DFT results

compound	space group	system	functional	remark	net spin moment of the cell [μB]
Al4PAs3	P-4m2	Si substituting for P, 1 in 4	r2SCAN0	doubtful	1
tetragonal NiPd3S4	P42/m, #84	neutral vacancy on the Ni sublattice (V_Ni), 32-atom cell	hybrid DFT (HSE06)	doubtful	0.000